With DFT-r2SCAN, we obtain for TiPd4Al5 [P4/mmm] a colour CIELAB (L*) of 80, a colour CIELAB (a*) of -3, a colour CIELAB (b*) of 21 and a colour CIELAB (C*) of 21.

Calculations on tetragonal La$_{2}$Ni$_{4}$AlSn$_{3}$ [No. 115] with DFT-r2SCAN yield a colour CIELAB (L*) of 72, a colour CIELAB (a*) of 3, a colour CIELAB (b*) of 2 and a colour CIELAB (C*) of 3.

Calculations on La2Cu4Al5 [Fmmm] with DFT-r2SCAN yield a colour CIELAB (L*) of 81, a colour CIELAB (a*) of -2, a colour CIELAB (b*) of 1 and a colour CIELAB (C*) of 2.

Calculations on NdRu2Ge2 [I4/mmm] with DFT-r2SCAN yield a colour CIELAB (L*) of 73, a colour CIELAB (a*) of 2, a colour CIELAB (b*) of 6 and a colour CIELAB (C*) of 7.

Calculations on monoclinic BiScS$_{2}$ [No. 13] with r2SCAN+rVV10 yield a colour CIELAB (L*) of 68, a colour CIELAB (a*) of -4, a colour CIELAB (b*) of 7 and a colour CIELAB (C*) of 8.

Calculations on orthorhombic TaNb$_{12}$Rh$_{3}$ [No. 47] with DFT-r2SCAN yield a colour CIELAB (L*) of 85, a colour CIELAB (a*) of -1, a colour CIELAB (b*) of 2 and a colour CIELAB (C*) of 2.

Calculations on Ti3PdZn2 [P4mm] with DFT-r2SCAN yield a colour CIELAB (L*) of 81, a colour CIELAB (a*) of -4, a colour CIELAB (b*) of 9 and a colour CIELAB (C*) of 10.

Calculations on monoclinic ordered Hf$_{0.5}$Zr$_{0.5}$Au$_{3}$ [No. 12] with DFT-r2SCAN yield a colour CIELAB (L*) of 74, a colour CIELAB (a*) of 4, a colour CIELAB (b*) of 9 and a colour CIELAB (C*) of 10.

With DFT-r2SCAN, we obtain for cubic Fe$_{15}$Co [No. 221] a colour CIELAB (L*) of 77, a colour CIELAB (a*) of 0.00, a colour CIELAB (b*) of 2 and a colour CIELAB (C*) of 2.

With DFT-r2SCAN, we obtain for orthorhombic Ni$_{2}$Cu$_{3}$Ga$_{8}$ [No. 65] a colour CIELAB (L*) of 81, a colour CIELAB (a*) of -3, a colour CIELAB (b*) of -5 and a colour CIELAB (C*) of 6.

Calculations on quaternary Heusler MnCoNiGa with DFT-r2SCAN yield a colour CIELAB (L*) of 78, a colour CIELAB (a*) of -6, a colour CIELAB (b*) of 13 and a colour CIELAB (C*) of 14.

With DFT-r2SCAN, we obtain for orthorhombic Ag$_{7}$Ga$_{2}$Al$_{2}$ [No. 44] a colour CIELAB (L*) of 83, a colour CIELAB (a*) of 1, a colour CIELAB (b*) of -1 and a colour CIELAB (C*) of 1.